Computed values

DFT-r2SCAN gives L10 platinum manganese a shear modulus of 95 GPa and a Young's modulus of 243 GPa.
DFT-r2SCAN predicts that Nb₂Zr₂C₃ in P4/mmm has a ΔEf of -0.63 eV per atom.
DFT-HSE06 predicts that NbTe₄Br in P1̄ has a ΔEf of -0.47 eV per atom.
DFT-r2SCAN predicts that NbNiAs2 in Pnma has a computed VBM–CBM gap of 0.00 eV.
DFT-r2SCAN predicts that SnGa₂Te in I4̄2d has a lattice contribution to the thermal conductivity at room temperature, maximized over direction (Boltzmann equation, r2SCAN functional) of 9.23 W/m·K.
DFT-r2SCAN gives ZnMnSnO4 in P4122 a net magnetic moment μ of 0.00 μ_B/atom.
r2SCAN+U+rVV10 predicts that Fe₂CaCl₈ in C2/c has a crystal density of 2.40 g/cm³ and an energy relative to competing phases of 54 meV/atom.
r2SCAN+rVV10 gives Ba3Si2As4 in C2/c a crystal density of 4.69 g/cm³, an energy relative to competing phases of -6 meV/atom and an atomization energy per atom of 4.17 eV per atom.
DFT-r2SCAN gives ReO3-type calcium zirconium hexafluoride a ΔEf of -4.11 eV per atom.
r2SCAN+rVV10 predicts that the (001) surface of Li2ZnSnTe4 in I-42m has an E_vac − E_VBM of 4.39 eV.
DFT-r2SCAN predicts that the (101) surface of In₃CsO₅ in Pnma has an E_vac − E_VBM of 4.34 eV.
DFT-r2SCAN predicts that double perovskite ReMnBa₂O₆ has a crystal density of 7.47 g/cm³, an energy relative to competing phases of -11 meV/atom, an atomization energy per atom of 5.70 eV per atom and a DOS at EF of 0.31 per eV per atom.
r2SCAN with independent particles and r2SCANh's gap, at 589 nm predicts that silver bismuth tungstate in C2/m (gap: own, wavelength: 589, thickness: 500) has a refractive index n at 589 nm (below the direct band gap) of 2.36 and a birefringence at 589 nm (if below the direct band gap) of 0.130.
DFT-PBEsol predicts that Sc4Pd3Cu in P4/mmm has an electron-phonon-coupling-weighted log-average phonon energy of 10.9 meV and a λep⟨(ħω)²⟩ of 83 meV².
DFT-HSE06 gives ZnErRbSe₃ in Cmcm (remark: 4f levels left out) a computed VBM–CBM gap of 3.10 eV.
DFT-r2SCAN gives PtMgLiGe in F4̄3m a ΔEf of -0.66 eV per atom.
DFT-r2SCAN gives Li2MnCrO4 in C2/c a shear modulus of 81 GPa and a Young's modulus of 201 GPa.
r2SCAN+rVV10 predicts that Ta₃LuO₉ in P2₁/m has a bulk modulus of 160 GPa.
r2SCANh predicts that SnCd₂SiP₄ in I4̄ has a net magnetic moment μ of 0.00 μ_B/atom.
HSE06, on the structure from r2SCAN+U gives barium cobalt arsenate in P3̄ an ε∞ (HSE06) of 2.76.
DFT-r2SCAN gives HfGeO4 in I41/amd a net magnetic moment μ of 0.00 μ_B/atom.
r2SCAN+rVV10 gives the (210) surface of Hg₄MgTe₅ in I4̄ a γ_surf of 0.30 J/m2.
r2SCAN, with independent particles gives IrUGe in Pnma (gap: HSE06) a thickness for OD 3 at 193 nm of 49 nm, an index of refraction of the film at 193 nm of 1.89 and a film extinction coefficient at 193 nm of 2.15.
the Boltzmann equation for a metal (r2SCAN, scaled by Ziman's formula, with PBEsol's spin-orbit correction) gives TiTa2C3 in Immm a resistivity due to phonon scattering at 77 K, calculated with Ziman's formula of 1.87 μΩ·cm.